According to r2SCAN meta-GGA, NiNbO₄ (nickel niobium oxide) (C2/m, no. 12) has a volume of 12 Å³/atom.

At the r²SCAN+rVV10 level, NaLiS (sodium lithium sulfide) (P4/nmm, no. 129) shows a bulk modulus of 37 GPa.

At the r²SCAN+rVV10 level, TiP₃N₆ (C2, no. 5) shows an energy of formation of -0.7 eV/atom.

At the r2SCAN meta-GGA level, Si₃P₂H₆ (I2₁3, no. 199) shows a density of 1.04 g/cm³, an energy above competing phases of 10 meV/atom and a cohesive energy of 3.23 eV/atom.

At the r2SCAN meta-GGA level, BaY2WTe6 (Cm) shows a net moment of 0.0 μB/atom.

According to r²SCAN+rVV10, In₂GeSe₅ (R-3m, no. 166) has a net moment of 0.0 μB/atom.

According to r2SCAN meta-GGA, the Ca-La-Mg compound CaLa₃Mg₅ (I4₁/amd, no. 141) has an energy of formation of -0.1 eV/atom.

At the GW (G₀W₀@HSE06) level, K8Pb2O7(O2) (P1) shows a computed band gap of 4.3 eV.